Computed values

Formula & Case & Theory & Remark & Mean ICOHP for H-Al pairs where the added H binds to 2 Al [eV] & avg. H-Al bond order from ICOBI, added H on 2 Al \\
\hline
initially clean Al(100) after adsorption of 0.8 H atoms per nm² & surface area of 1.27 nm² per cell & r2SCAN+rVV10 & from a provisional projection & -3.08 & 0.41 \\